Calculated properties

tulameenite (FePt2Cu) was studied in r²SCAN, where its formation enthalpy equals -0.29 eV/atom.